DFT results

compound  space group  system  theory  CBM depth below vacuum [eV]  experimental value
BaMgC2O6  R-3m  (11-20) surface, 5.1 Å film  r2SCAN  2.11  -
Sb2Se3  Pnma  2D sheet, 3 layers  r²SCAN+D3(BJ)  4.18  Sb2Se3 (Pnma): electron affinity = 4.15 eV
rutile TiO2  P42/mnm  (100) surface, 11.5 Å film  HSE06  4.99  TiO2 (rutile, P42/mnm): electron affinity = 4 eV (single crystal, vacuum-reduced n-type, derived using Au work function 4.9 eV, Au Schottky barrier height)
GaAl4P3As2  Imm2  (100) surface, 7.9 Å film  PBEsol  4.27  -
Mg2SnSiN4  I-4  (100) surface, 9.5 Å film  PBE  5.30  -
SnPtS4  P2/m  sheet, 1 layer  LDA  5.15  -
(10-10)-oriented AlN surface  -  13.5 Å film  HSE06@PBE  2.52  AlN (wurtzite, P63mc): electron affinity = 1.9 eV (298 K)
(11-20)-oriented MgZnTe2 surface  P3m1  13.4 Å film  PBE0@PBE  3.06  -
(11-20)-oriented Zn2SeTe surface  P3m1  6.3 Å film  HSE06@PBE  3.35  -
(11-20)-oriented MgNiO2 surface  R-3m  4.5 Å film  PBE  3.56  -
(010)-oriented SiC surface  Cm  5.8 Å film  RPBE  4.50  SiC (4H, P63mc): electron affinity = 3.17 eV
CdS  -  (11-20)-oriented slab, about 8 Å thick  HSE03  4.01  -
(010)-oriented Li2CuO2 surface  Immm  7.4 Å film  PBE  2.72  -
MgGeBr6  R3  sheet, 1 layer  r2SCAN  5.57  -
WMo3S8  Cm  2D sheet, 1 layer  HSE06  3.90  -
tiemannite (HgSe)  -  (110)-oriented surface, 17.4 Å film  r2SCAN  5.16  -